Calculated properties

DFT (PBEsol) run on zinc blende Zn₀.₆₇Mg₀.₃₃O doped with La on 4.17% of cation sites, charge-compensated by cation vacancies on 2.08% of cation sites, 0 GPa, Zn₂₉Mg₁₆La₂O₄₈ quasirandom supercell, single configuration (remark: not checked against measurements) finished: energy relative to the wurtzite phase = 36.5 meV per formula unit
DFT (PBEsol) run on gallium-doped, cation-deficient Zn₀.₆₇Mg₀.₃₃O, hexagonal BN-like polymorph with planarity enforced, 8.33% dopant and 4.17% compensating vacancies on cation sites, 0 GPa, Zn₂₆Mg₁₆Ga₄O₄₈ quasirandom supercell, single configuration (remark: not checked against measurements) finished: energy relative to the wurtzite phase = 16.4 meV per formula unit
DFT (PBEsol) run on layered hexagonal AlN co-doped with 2.08 cat% Li and 4.17 cat% Hf, held flat, 0 GPa, Al₄₅Hf₂LiN₄₈ quasirandom supercell, single configuration (remark: not checked against measurements) finished: energy relative to the wurtzite phase = 142.8 meV per formula unit
DFT-LDA run on Sr/Zr co-doped zinc-blende AlN (4.17% Sr and 4.17% Zr, as fractions of cation sites), 0 GPa, Al₄₄Sr₂Zr₂N₄₈ quasirandom supercell, single configuration (remark: not checked against measurements) finished: energy relative to the wurtzite phase = 70.5 meV per formula unit
DFT-LDA run on layered hexagonal GaN co-doped with 8.33 cat% Zn and 8.33 cat% Ge, held flat, 0 GPa, Ga₄₀Zn₄Ge₄N₄₈ quasirandom supercell, single configuration (remark: not checked against measurements) finished: energy relative to the wurtzite phase = 448.1 meV per formula unit
HSE06 on r2SCAN+rVV10 geometries run on Ca/Nb co-doped zinc-blende GaN (16.7% Ca and 8.33% Nb, as fractions of cation sites), 0 GPa, Ga₃₆Ca₈Nb₄N₄₈ quasirandom supercell, single configuration (remark: not checked against measurements) finished: energy relative to the wurtzite phase = 95.1 meV per formula unit
r2SCAN+rVV10 run on B1-phase AlN with Li occupying 8.33% and V occupying 8.33% of cation sites, 0 GPa, Al₄₀Li₄V₄N₄₈ quasirandom supercell, single configuration (remark: this method missed its lab check; a structure has almost no gap, so the k-mesh may be too coarse) finished: energy relative to the wurtzite phase = 103.9 meV per formula unit
DFT-LDA run on layered hexagonal AlN co-doped with 12.5 cat% Mg and 12.5 cat% Ge, held flat, 0 GPa, Al₃₆Mg₆Ge₆N₄₈ quasirandom supercell, single configuration (remark: not checked against measurements) finished: energy relative to the wurtzite phase = 197.9 meV per formula unit
DFT (r2SCAN) run on layered hexagonal GaN co-doped with 8.33 cat% Ca and 4.17 cat% Nb, held flat, 0 GPa, Ga₄₂Ca₄Nb₂N₄₈ quasirandom supercell, single configuration (remark: not checked against measurements) finished: energy relative to the wurtzite phase = 381.2 meV per formula unit
DFT (r2SCAN) run on layered hexagonal GaN co-doped with 6.25 cat% Zn and 2.08 cat% W, held flat, 0 GPa, Ga₄₄Zn₃WN₄₈ quasirandom supercell, single configuration (remark: not checked against measurements) finished: energy relative to the wurtzite phase = 435.7 meV per formula unit
DFT-LDA run on NaCl-type ZnO with Ce on 2.08% of cation sites, compensated by 2.08% cation-site vacancies, 0 GPa, Zn₄₆CeO₄₈ quasirandom supercell, single configuration (remark: the same calculation in r2SCAN+rVV10 missed its lab check) finished: energy relative to the wurtzite phase = 185.6 meV per formula unit
r2SCAN+rVV10 run on rock salt GaN with Li on 8.33% of the cation sites and Zr on 16.7% of the cation sites, stress-free, one quasi-random Ga36Zr8Li4N48 cell (remark: this method missed its lab check) finished: energy relative to the wurtzite phase = 470.1 meV per formula unit
DFT (PBEsol) run on zinc blende ZnO:S with S on 2.08% of anion sites, fully relaxed Zn₄₈O₄₇S supercell (remark: not checked against measurements) finished: energy relative to the wurtzite phase = 12.9 meV per formula unit
DFT-LDA run on B3 (zinc blende) AlN substitutionally doped with 4.17 cation% Si and 4.17 anion% C, 0 GPa, Al₄₆Si₂C₂N₄₆ quasirandom supercell, single configuration (remark: not checked against measurements) finished: energy relative to the wurtzite phase = 44.0 meV per formula unit
DFT-LDA run on zinc blende ZnO doped with Al on 4.17% of cation sites, charge-compensated by cation vacancies on 2.08% of cation sites, 0 GPa, Zn₄₅Al₂O₄₈ quasirandom supercell, single configuration (remark: not checked against measurements) finished: energy relative to the wurtzite phase = 14.0 meV per formula unit
DFT (PBEsol) run on Be/Sn co-doped zinc-blende AlN (12.5% Be and 12.5% Sn, as fractions of cation sites), 0 GPa, Al₃₆Be₆Sn₆N₄₈ quasirandom supercell, single configuration (remark: not checked against measurements) finished: energy relative to the wurtzite phase = 3.3 meV per formula unit
DFT-LDA run on Na/In co-doped zinc-blende ZnO (4.17% Na and 4.17% In, as fractions of cation sites), 0 GPa, Zn₄₄Na₂In₂O₄₈ quasirandom supercell, single configuration (remark: not checked against measurements) finished: energy relative to the wurtzite phase = 25.6 meV per formula unit
HSE06 on r2SCAN+rVV10 geometries run on B3 (zinc blende) Al₀.₇₅Sc₀.₂₅N substitutionally doped with 2.08 cation% Hf and 2.08 anion% C, 0 GPa, Al₃₅Sc₁₂HfCN₄₇ quasirandom supercell, single configuration (remark: not checked against measurements) finished: energy relative to the wurtzite phase = 110.5 meV per formula unit
DFT-LDA run on rock salt AlN with Li on 8.33% of the cation sites and Hf on 16.7% of the cation sites, stress-free, one quasi-random Al36Hf8Li4N48 cell (remark: the same calculation in r2SCAN+rVV10 missed its lab check) finished: energy relative to the wurtzite phase = 58.0 meV per formula unit
HSE06 on r2SCAN+rVV10 geometries run on rs-ZnS with 33.3 cation% Ca, 0 GPa, Zn₃₂Ca₁₆S₄₈ quasirandom supercell, single configuration (remark: the same calculation in r2SCAN+rVV10 missed its lab check) finished: energy relative to the wurtzite phase = 198.9 meV per formula unit
DFT-LDA run on scandium-doped, cation-deficient ZnO, hexagonal BN-like polymorph with planarity enforced, 12.5% dopant and 6.25% compensating vacancies on cation sites, 0 GPa, Zn₃₉Sc₆O₄₈ quasirandom supercell, single configuration (remark: not checked against measurements) finished: energy relative to the wurtzite phase = 48.8 meV per formula unit
DFT-LDA run on zinc blende AlN with Sr on 8.33% of the cation sites and Ge on 8.33% of the cation sites, stress-free, one quasi-random Al40Sr4Ge4N48 cell (remark: not checked against measurements) finished: energy relative to the wurtzite phase = 26.5 meV per formula unit
r2SCAN+rVV10 run on rock salt AlN with Mg on 18.8% of the cation sites and compensating vacancies on 6.25% of the N sites, stress-free, one quasi-random Al39Mg9N45 cell (remark: this method missed its lab check) finished: energy relative to the wurtzite phase = 134.6 meV per formula unit
HSE06 on r2SCAN+rVV10 geometries run on Sr/Sn co-doped zinc-blende AlN (25% Sr and 25% Sn, as fractions of cation sites), 0 GPa, Al₂₄Sr₁₂Sn₁₂N₄₈ quasirandom supercell, single configuration (remark: not checked against measurements) finished: energy relative to the wurtzite phase = 99.4 meV per formula unit